[r2SCAN] Be2CuFO2 (space group Cmc2_1): energy of formation = -2.3 eV per atom
[r2SCAN] LaMgNi4 (space group F-43m): energy of formation = -0.2 eV per atom
[r2SCAN+rVV10] GaITe (space group Pnnm): energy of formation = -0.5 eV per atom
[r2SCAN] SiUY (space group P4/nmm): energy of formation = -0.5 eV per atom
[r2SCAN] CaNiGe (space group Pnma): energy of formation = -0.5 eV per atom
[r2SCAN+rVV10] Br5InSeTi (space group Pc): energy of formation = -1.1 eV per atom
[r2SCAN+rVV10] Ba4Ge4H (space group Pmmn): energy of formation = -0.7 eV per atom
[r2SCAN] PtRa (space group P6_3/mmc): energy of formation = -0.8 eV per atom